Computed values

Calculations on monoclinic K₂C₄O₂S₂·2H₂O [P2₁/c, monoclinic] with r2SCAN+rVV10 yield a potassium electric field gradient (Vzz) of -1.26 ×10²¹ V/m², an asymmetry parameter η of the K EFG tensor of 0.82, a modulus of the potassium nuclear quadrupole coupling e²Qq/h of 1.83 MHz, a highest K NQR frequency of 1.01 MHz, a sulfur electric field gradient (Vzz) of -16.3 ×10²¹ V/m² and an asymmetry parameter η of the S EFG tensor of 0.84.